Calculations on splitting of chemisorbed CH3CH2CH3 into adsorbed CH3CH2CH2 and a hydrogen adatom on Si-terminated TaSi2(10-12) with RPBE//rev-vdW-DF2 (remark: the reactant is unbound in this method, so this means little) yield an activation energy from the adsorbed reactant of 1.54 eV.
Calculations on Ni(CH3)Cl* → NiCl* + CH3* on Al/Ni-terminated NiAl(110) with rev-vdW-DF2 (remark: this method missed its lab check) yield an activation energy from the adsorbed reactant of 0.59 eV.
With r2SCAN+rVV10//rev-vdW-DF2, we obtain for Si(CH3)3* → Si(CH3)2* + CH3* on Ni(111) (remark: the same calculation in rev-vdW-DF2 missed its lab check) an activation energy from the adsorbed reactant of 0.30 eV.
With rev-vdW-DF2, we obtain for the reaction Rh(EtCp)* → Rh* + (EtCp)* on Rh(111) (remark: this method missed its lab check; DFT didn't follow the whole path) an activation energy from the adsorbed reactant of 0.99 eV.
With rev-vdW-DF2, we obtain for the reaction MoCp2* → Mo(Cp)* + (Cp)* on Mo(110) (remark: this method missed its lab check) an activation energy from the adsorbed reactant of 0.43 eV.
Calculations on the decomposition SiHCl3* → SiCl3* + H* over Si-terminated IrSi(011), indexed with b < a < c with RPBE//rev-vdW-DF2 (remark: the reactant is unbound in this method, so this means little) yield an activation energy from the adsorbed reactant of 0.15 eV.
Calculations on Ir(211): N2H4* → 2 NH2* with RPBE//rev-vdW-DF2 yield an activation energy from the adsorbed reactant of 0.14 eV and a saddle-point energy with respect to the gaseous reactant of -1.09 eV.
Calculations on the bond scission of adsorbed RuHF4 that gives RuF4* and H* on ruthenium (0001) with rev-vdW-DF2 (remark: this method missed its lab check; further bonds break past the saddle) yield an activation energy from the adsorbed reactant of 0.17 eV.
With rev-vdW-DF2, we obtain for the reaction cyclo[CH(SiI2)CHCHCHCH]* → (Cp)* + SiI2* on Co/Si-terminated CoSi(100) (remark: this method missed its lab check; a bond is so stretched that an adsorbate may be little more than its pieces; the barrier may be far too high, as the path may not begin at the reactant's lowest pose) an activation energy from the adsorbed reactant of 1.01 eV.
With optB88-vdW//rev-vdW-DF2, we obtain for *CH2CH → *C2H2 + *H on the Hf/N-terminated HfN(100) facet (remark: the same calculation in rev-vdW-DF2 missed its lab check; the program warned about an electronic state) an activation energy from the adsorbed reactant of 0.97 eV.
With RPBE//rev-vdW-DF2, we obtain for MoO(OH)Cl2* → MoOCl2* + OH* on Si-terminated tetragonal MoSi2(112) an activation energy from the adsorbed reactant of 0.04 eV.
With rev-vdW-DF2, we obtain for the elementary step *NO → *N + *O on the Si-terminated (111) surface of CoSi2 (remark: this method missed its lab check) an activation energy from the adsorbed reactant of 0.51 eV.
With optB88-vdW//rev-vdW-DF2, we obtain for the elementary step Al(CH3)2BrCl* → Al(CH3)BrCl* + CH3* on Al-terminated γ-phase TiAl(110) (remark: the same calculation in rev-vdW-DF2 missed its lab check; a lower path, on which other bonds change too, may exist) an activation energy from the adsorbed reactant of 1.10 eV.
Calculations on CHNH* ⟶ HCN* + H* at the Si-terminated (011) facet of RhSi (MnP structure type, lattice constants b < a < c) with optB88-vdW//rev-vdW-DF2 (remark: the same calculation in rev-vdW-DF2 missed its lab check) yield an activation energy from the adsorbed reactant of 1.46 eV.
Calculations on the reaction SiHCl3* → SiCl3* + H* on Si-terminated C54-TiSi2(111) with r2SCAN+rVV10//rev-vdW-DF2 (remark: the same calculation in rev-vdW-DF2 missed its lab check; an adsorbed state has a lower form, perhaps behind a barrier; a pose with a barely broken bond is lower; an earlier saddle may be higher; only an estimate, as no saddle converged; the top lies below the separated reactants or products) yield an activation energy from the adsorbed reactant of -0.02 eV.
With optB88-vdW//rev-vdW-DF2, we obtain for ring cleavage of surface-bound cyclo[CH(O)CHCHCHCH] to give the open-chain species CHCHCHCHCHO* on Cu(111) (remark: the same calculation in rev-vdW-DF2 missed its lab check) an activation energy from the adsorbed reactant of 0.78 eV.
Calculations on splitting of chemisorbed CH3CH into adsorbed CH3C and a hydrogen adatom on Al-terminated RuAl(100) with r2SCAN+rVV10//rev-vdW-DF2 (remark: the same calculation in rev-vdW-DF2 missed its lab check) yield an activation energy from the adsorbed reactant of 1.39 eV.
With RPBE//rev-vdW-DF2, we obtain for splitting of chemisorbed AlH(CH3)Cl into adsorbed Al(CH3)Cl and a hydrogen adatom on Al-terminated Al3Ti(110) an activation energy from the adsorbed reactant of 0.36 eV and a saddle-point energy with respect to the gaseous reactant of -0.77 eV.
With RPBE//rev-vdW-DF2, we obtain for the reaction Mo((CH3)3CN)2(N(CH3)2)2(NH2)* → Mo((CH3)3CN)2(N(CH3)2)2(NH)* + H* on Mo/N-terminated β-Mo2N(001) an activation energy from the adsorbed reactant of 0.88 eV.
Calculations on splitting of chemisorbed CH3C(CH3)N into adsorbed CH3C(CH2)N and a hydrogen adatom on Si-terminated Mo3Si(110) with r2SCAN+rVV10//rev-vdW-DF2 (remark: the same calculation in rev-vdW-DF2 missed its lab check) yield an activation energy from the adsorbed reactant of 1.09 eV.
With RPBE//rev-vdW-DF2, we obtain for the bond scission of adsorbed CH3CO that gives CH3C* and O* on tungsten (110) an activation energy from the adsorbed reactant of 0.14 eV.
With optB88-vdW//rev-vdW-DF2, we obtain for the reaction Al(CH2CHCH2)Cl* → Al(CH2CHCH2)* + Cl* on Al/Co-terminated CoAl(110) (remark: the same calculation in rev-vdW-DF2 missed its lab check) an activation energy from the adsorbed reactant of 0.38 eV.